compound  symmetry  case  method  total spin population on the Ca atoms [electrons]  total spin population on the Ga atoms [electrons]  total spin population on the O atoms [electrons]
beta-Ga2O3  C2/m, monoclinic  calcium incorporated on the gallium sublattice paired with an oxygen monovacancy, charge state +2, S = 1/2, at the Ga site coordinated by 4 O (mean bond length 1.84 Å) and the O site coordinated by 3 Ga (mean bond length 1.91 Å), approximately C1 symmetry  PBEsol on HSE06 geometries  0.00  -0.02  1.02